Simulation summary

According to DFT-r2SCAN, monoclinic Ac2PdSiO6 (P21/c) has an E_form of -2.96 eV atom⁻¹.
At the DFT-r2SCAN level, Ta4Ge (R-3m) shows an E_form of 0.00 eV atom⁻¹.
According to DFT-r2SCAN, orthorhombic ZnGa2SiN4 (Pna21) has an E_form of -0.79 eV atom⁻¹.
According to r2SCAN+rVV10, monoclinic AuGaTiS4 (P21/c) has an E_form of -0.94 eV atom⁻¹.